Computed values

Crystal & Symmetry & Case & Method & Conduction-band effective mass [mₑ] \\
\hline
goethite (HFeO$_{2}$) & - & (010) in-plane biaxial strain of +3%, no out-of-plane cell relaxation & PBE & 2.34 \\
cubic LiLaHfTiO$_{6}$ & F$\bar{4}$3m & at 5 GPa & r²SCAN & 0.65 \\